DFT results

We ran ωB97X-D3(BJ) on gaseous NbF5(NMe3)⁻ (doublet, anion of: pentafluoro(trimethylamine)niobium) and found that its largest F-Nb-N angle is 175 degrees.